Simulation summary

crystal	space group	functional	net spin moment [μ_B/atom]
Bi2CoMnO6	C2/c	r²SCAN+U	0.60
HgInPSe	#31	DFT (r2SCAN)	0.00
Mg4Te3Se	P-43m	r²SCAN+rVV10	0.00
Hf5CSb3	P63/mcm	DFT (r2SCAN)	0.00